Calculated properties

With r2SCAN, we obtain for Fe₄Co₃ in R3̄m a volume of 11 Å³/atom.
Calculations on ordered LaTe₀.₇₅S₀.₂₅ in R3̄m with r2SCAN+rVV10 yield a volume of 31 Å³/atom.
With r2SCAN, we obtain for In₅Bi₂Te in Fmm2 a volume of 30 Å³/atom.
With r2SCAN, we obtain for Ca3Ru4Ge4 in I-43m a volume of 20 Å³/atom.
Calculations on Cd5Te4Se in I-4 with r2SCAN+rVV10 yield a volume of 33 Å³/atom.
With r2SCAN+rVV10, we obtain for ordered In₀.₂Al₀.₈As in Imm2 a volume of 24 Å³/atom.
Calculations on TaIBr₄ in Pmmn with HSEsol yield a volume of 42 Å³/atom.
With r2SCAN, we obtain for Ag2GeTeS2 in Imm2 a volume of 25 Å³/atom.